First-principles data

Task: estimate the HSE06 on r2SCAN geometries result for a Ga atom (bonded to 4 O; 3.81 Å from the defect) at interstitial H (charge -1; as a hydroxyl; nearest metals Zn at 2.5 Å, In at 2.9 Å, Ga at 3.3 Å, Ga at 3.4 Å and Zn at 3.6 Å) in InGaZnO4 (amorphous, low density, 4.75 g/cm³) (remark: such values missed their lab check; a learned potential made the glass; it may ionize in a larger cell; metals trap two of the electrons, and in HSE06 such forms are almost never as stable as charge +1).
Answer: ⁷¹Ga QCC (C_Q) -5.4 MHz